Computed values

crystal & symmetry & system & functional & result \\
\hline
BaSrTi₂O₆ & Amm2, orthorhombic & - & GGA-PBE & longest Ba bond length in the first coordination shell 2.950 Å \\
BaSrZr₂O₆ & Imm2, orthorhombic & [001] axis strained uniaxially by -1.2% & GGA-PBE & longest Ba bond length in the first coordination shell 3.193 Å; average transverse strain 0.343 % \\
Ba₂Sn & Pnma, orthorhombic & [001] axis strained uniaxially by +4.5% & GGA-PBE & longest Ba bond length in the first coordination shell 3.717 Å; average transverse strain -1.404 % \\
BaFe2P2O8 & P-1 & +1.6% uniaxial strain along [010] & r²SCAN & longest Ba bond length in the first coordination shell 3.586 Å; average transverse strain -0.814 % \\
BaPbTi₂O₆ & Pmm2, orthorhombic & - & GGA-PBEsol & longest Ba bond length in the first coordination shell 2.957 Å \\
Ba₂Bi₂O₂Se₃ & C2/m, monoclinic & [010] axis strained uniaxially by -1.5% & GGA-PBEsol & longest Ba bond length in the first coordination shell 2.625 Å; average transverse strain 0.436 % \\
Ba₂Ni₅Ge₄ & C2/m, monoclinic & (010) in-plane biaxial strain of -0.8% & r²SCAN & longest Ba bond length in the first coordination shell 4.071 Å; relative change in the (010) interplanar spacing 0.406 % \\
BaSrHf₂O₆ & Cmmm, orthorhombic & - & GGA-PBEsol & longest Ba bond length in the first coordination shell 3.122 Å \\
BaPbHf₂O₆ & Pmm2, orthorhombic & - & GGA-PBEsol & longest Ba bond length in the first coordination shell 3.046 Å \\
BaZnF4 & Cmc21 & +0.5% uniaxial strain along [100] & r²SCAN & longest Ba bond length in the first coordination shell 2.997 Å; average transverse strain -0.246 % \\
Ba2TiPbO6 & Amm2 & +1.5% biaxial strain in the (001) plane & r²SCAN & longest Ba bond length in the first coordination shell 3.057 Å; relative change in the (001) interplanar spacing -1.010 % \\
Ba₂TiSnO₆ & Amm2, orthorhombic & [001] axis strained uniaxially by -2% & r²SCAN & longest Ba bond length in the first coordination shell 2.921 Å; average transverse strain 0.379 % \\
BaMnPbBi & Imm2, orthorhombic & [001] axis strained uniaxially by +1.2% & GGA-PBE & longest Ba bond length in the first coordination shell 4.093 Å; average transverse strain -0.399 % \\
Ba₄CaZr₅O₁₅ & Cmmm, orthorhombic & [001] axis strained uniaxially by +1% & GGA-PBE & longest Ba bond length in the first coordination shell 3.096 Å; average transverse strain -0.205 % \\
BaSrTiPbO₆ & Pmm2, orthorhombic & (001) in-plane biaxial strain of +0.8% & r²SCAN & longest Ba bond length in the first coordination shell 3.072 Å; relative change in the (001) interplanar spacing -0.762 % \\
Ba₂SrTi₃O₉ & Pmm2, orthorhombic & [010] axis strained uniaxially by -1% & GGA-PBE & longest Ba bond length in the first coordination shell 2.979 Å; average transverse strain 0.490 % \\